First-principles data

Ag at the Σ5 (210)[001] symmetric tilt grain boundary of Rh (fcc) (1.24 solute atoms per nm²) was studied in PBEsol (remark: the same calculation in r2SCAN missed its lab check), where its segregation energy from its most stable site in bulk Rh (negative if bound) (most stable site) equals -0.79 eV.